DFT results

Hf2TiMoSi4 (Pmmm) was studied in PW91, where its density of states within about 0.2 eV of the Fermi energy equals 0.609 states/eV per atom. SnVS₄ (P2/m) was studied in r2SCAN+rVV10, where its density of states within about 0.2 eV of the Fermi energy equals 0.451 states/eV per atom, its spin polarisation in the vicinity of the Fermi level equals 73.97 % and its largest local spin magnetic moment μ_spin equals 1.199 Bohr magnetons. CuPtAsS₂ (Cmc2₁) (+2.4% [010] uniaxial strain, lateral dimensions fixed) was studied in GGA-PBEsol (remark: doubtful), where its density of states within about 0.2 eV of the Fermi energy equals 0.113 states/eV per atom. Within GGA-PBE, TbN (Fm-3m) (remark: doubtful) is found to have a density of states within about 0.2 eV of the Fermi energy of 1.038 states/eV per atom and a spin polarisation in the vicinity of the Fermi level of -93.36 %. Within PBE+SOC, PtAl2 (I4/mmm) is found to have a density of states within about 0.2 eV of the Fermi energy of 0.245 states/eV per atom and a Fermi velocity averaged over the Fermi surface of 9.296 10⁵ m/s. MoTiCS (P-6m2) was studied in r2SCAN meta-GGA, where its density of states within about 0.2 eV of the Fermi energy equals 0.435 states/eV per atom. Within GGA-PBE, SnIn₃ (Cm) is found to have a density of states within about 0.2 eV of the Fermi energy of 0.345 states/eV per atom. AlCNi₃ (Pm-3m) (biaxial ε_∥ = -2.25%, (001) plane) was studied in GGA-PBE, where its density of states within about 0.2 eV of the Fermi energy equals 0.415 states/eV per atom, its total energy per atom referenced to zero strain equals 15.74 meV atom⁻¹ and its average in-plane stress (tensile positive) equals -10.66 GPa. Within r2SCAN meta-GGA, BiTiPb₂O₆ (Fm-3m) (under 4 GPa pressure) is found to have a density of states within about 0.2 eV of the Fermi energy of 0.191 states/eV per atom. AlNi₂PtCo₄ (R-3m) was studied in GGA-PBEsol, where its density of states within about 0.2 eV of the Fermi energy equals 1.375 states/eV per atom, its spin polarisation in the vicinity of the Fermi level equals -68.38 % and its largest local spin magnetic moment μ_spin equals 1.408 Bohr magnetons. Within WC, Al₂CuRu (Cmme) (ε_[100] = +1.2%, uniaxial) is found to have a density of states within about 0.2 eV of the Fermi energy of 0.502 states/eV per atom. Ni2InBi (Immm) (on the lattice of Ni2InSb) was studied in SCAN, where its density of states within about 0.2 eV of the Fermi energy equals 0.532 states/eV per atom and its Fermi velocity averaged over the Fermi surface equals 5.262 10⁵ m/s.